Simulation summary

When an O atom (bonded to 2 Ga and 2 Zn; 3.41 Å from the defect) at an O vacancy holding one H (charge +1; as H on metal; the missing O was bonded to 2 Ga and 1 Zn; nearest metals Zn at 2.2 Å, Ga at 2.2 Å, Ga at 2.4 Å, Zn at 2.8 Å and Ga at 3.2 Å) in amorphous InGaZnO4 is calculated with DFT (r2SCAN) (remark: not checked against measurements; a learned potential made the glass; without the cell's charged background, about 0.2 eV higher per unit of positive charge; with the core hole its sign may differ), the initial-state ΔBE(O 1s) vs. the O mean in the defect-free film is 0.97 eV and the initial-state chemical shift of the O 1s XPS binding energy from the same atom's defect-free value is 0.27 eV.